Computed values

At the HSE06 hybrid DFT level, Ag2ZnGeS4 [Pc] (remark: doubtful: it includes the strain energy of another functional's geometry) shows an enthalpy of formation of -0.50 eV atom⁻¹. As measured, Ag2ZnGeS4 (phase not stated) has a formation enthalpy of -449.2 kJ/mol, or -0.582 eV/atom (298 K). At the BEEF-vdW level, tetragonal ZrIrGa₅ [P4/mmm, No. 123] shows an enthalpy of formation of -0.44 eV atom⁻¹. According to DFT (PBEsol), monoclinic In₅Al₂GaN₈ [Cm, No. 8] has an enthalpy of formation of -0.37 eV atom⁻¹. At the PET-OMat-S (machine-learned potential) level, orthorhombic Ti₃TaNb₂Mn₃Ru₃ [Cmm2, No. 35] shows an enthalpy of formation of -0.42 eV atom⁻¹. According to optB88-vdW, monoclinic CoNi₃Mn₂ [P2/m, No. 10] (remark: not the ground state; doubtful: it includes the strain energy of another functional's geometry) has an enthalpy of formation of 0.03 eV atom⁻¹. According to DFT (PBEsol), cubic V₂MoRu [Fm3̄m, No. 225] has an enthalpy of formation of -0.26 eV atom⁻¹. According to HSE06 hybrid DFT, IrGaS [Pmn21] has an enthalpy of formation of -0.57 eV atom⁻¹. According to HSE06 hybrid DFT, La2Ni4AsPN2 [Amm2] has an enthalpy of formation of -0.80 eV atom⁻¹.